α-In₂Se₃-type Ga₂S₃ monolayer, εxx = εyy = +2%, uniform P → −P switching in a fixed cell
functional: PBEsol
remark: not checked against measurements
switching barrier: 94.22 meV per 5-atom cell